| Crystal | System | Theory | Remark | Result |
|---|---|---|---|---|
| HfO₂ (amorphous, 6.7 surface F per nm²) | Cl atom (bonded to 2 Hf of the surface) of reacted Si2Cl6 (split into Cl5FSi2 (with F from the slab, on Hf) and Cl (on Hf)), surface coverage 0.84 nm⁻² | r2SCAN ΔSCF on r2SCAN+rVV10 geometries | its lab check passed, but had no case like this; one small patch, and a learned potential made the glass; the surface is metastable, as it has a lower form; other products may be lower | Cl 2p3/2 binding energy (referenced to the vacuum level of the adsorbate-free surface, calibrated to one measured line) 204.57 eV |
| bare Ir(111) surface | Cl atom (bonded to 3 Ir of the surface) of the adsorbed product of the step MoCl5 → MoCl4* + Cl*, surface coverage 0.98 nm⁻² | PBEsol ΔSCF on r2SCAN+rVV10 geometries | its lab check passed, but had no case like this; the product may have lower forms | Cl 2p3/2 core-level binding energy (CLBE, Fermi-level reference, aligned to one measured peak) 198.81 eV |